formula & system & functional & remark & length of the breaking Cl-Si bond in the transition state [Å] & magnitude of the TS imaginary frequency with the slab atoms held fixed [cm-1] & net atomic Bader charges summed over the adsorbate in the transition state [e] & ZPE(TS) − ZPE(reactant state) [eV] \\
\hline
adsorbed SiHCl₃ → adsorbed SiHCl₂ + adsorbed Cl on Co/Si-terminated CoSi(100) bearing 3.2 Me-amd ligands per nm² & 1.56 nm² cell, Me-amd: N,N'-dimethylacetamidinate & rev-vdW-DF2 & the layer has a lower arrangement that the search missed; the barrier may be too low, as DFT didn't follow the whole path & 2.69 & 103 & -0.78 & -0.08 \\